DFT results

Compound; System; Functional; Remark; Result
InP; fluorine substituting for phosphorus, charge +2, F relaxed off the site, no free-carrier scattering, 1e20 defects/cm³; HSE06 (partly with r2SCAN force constants) + T-matrix and Boltzmann transport; "the same calculation in r2SCAN missed its lab check on dopants that give free carriers; the defect's scattering is probably a little low; rough, as a distortion around the defect is nearly unstable"; LTC at room temperature with the defect modelled solely by changes in interatomic force constants 15.4 W/m-K
bare HfO2(001) (monoclinic, rearranged, 11.4 HBr adsorbed per nm²); 1.05 nm² cell; r2SCAN+rVV10; a rebuilt layer, which a real surface needn't reach; "Bader charge state (average net charge) of newly added Br attached to 1 Hf -0.59 e; mean Br-Hf bond length for added bromine bonded to 1 Hf 2.586 Å"
gas-phase DEA reaction LuOCl + e⁻ → LuCl + O⁻; -; CCSD(T)//ωB97X-D3(BJ); not checked against measurements; thermochemical reaction threshold ΔE(0 K) 4.05 eV
single Ni adatom on a monolayer of Ni adopting the in-plane lattice of Cu(111); -; DFT-PBEsol; the added element's arrangement is assumed; "dTS(ad–Ni), shortest, lowest-barrier hop 2.19 Å; height h at the TS of the most favorable hop, above the top atom of the clean surface 1.61 Å; Bader charge at the saddle point of the lowest-barrier hop 0.08 e; absolute Hirshfeld spin moment of the adatom at the saddle point of the easiest hop 0.93 μB"
4H-SiC (P63mc) with Sn on 2.78% of the Si sites (1.3×10²¹ cm⁻³); periodic array of neutral dopants, site beside 4 C (hexagonal), at the undoped r2SCAN lattice, site symmetry 3m, no spin-orbit coupling; LAK on r2SCAN geometries; "the same calculation in HSE06 missed its lab check; another form is close in energy, and other methods may prefer it"; theoretical bandgap shift upon doping, measured between the host-like band edges -0.030 eV
the gas-phase dissociative electron attachment e⁻ + GeCl3(OSiMe3) → GeCl2(OSiMe3)⁻ + Cl; -; ωB97M-V//ωB97X-D3(BJ); not checked against measurements; thermochemical reaction threshold ΔE(0 K) 0.24 eV
gas-phase reaction HMe-amd → CH3NCCH2 + CH3NH2; HMe-amd: N,N'-dimethylacetamidine; rev-vdW-DF2//PBE0-D3(BJ); the same calculation in ωB97M-V missed its lab check on main-group barriers; ΔH‡ at 298 K for one step 284.3 kJ/mol
electron-impact fragmentation of CFI2 gas into the cation CI2⁺ and the atomic anion F⁻; -; CCSD(T)//ωB97X-D3(BJ); not checked against measurements; thermochemical reaction threshold ΔE(0 K) 8.98 eV
hydroxylated α-Al2O3(0001), with 15.3 bridging OH per nm²; reaction O-H* + Hf(OtBu)4 → O-Hf(OtBu)3* + tBuOH (first ligand exchange), 1.37 nm² cell; r2SCAN+rVV10; crowded by its periodic images; Bader charge of the reacting Hf atom at the transition state 2.69 e
B-Ta2O5; silicon in an interstitial position; hybrid DFT (HSE06); "a lower state may be missing; this method missed its lab check on levels"; emission linewidth at room temperature for hole capture by the +3 charge state 0.70 eV
single Co adatom on F-terminated Si(111) (one F per surface Si atom); -; r2SCAN+rVV10; "may depend on the cell and k-mesh; an idealized termination"; "dTS(ad–F), shortest, lowest-barrier hop 2.06 Å; height h at the TS of the most favorable hop, above the top atom of the clean surface -0.11 Å; absolute Hirshfeld spin moment of the adatom at the saddle point of the easiest hop 1.82 μB"
electron-impact fragmentation of GeCl2Br gas into the cation GeClBr⁺ and the atomic anion Cl⁻; -; ωB97M-V//ωB97X-D3(BJ); not checked against measurements; thermochemical reaction threshold ΔE(0 K) 8.23 eV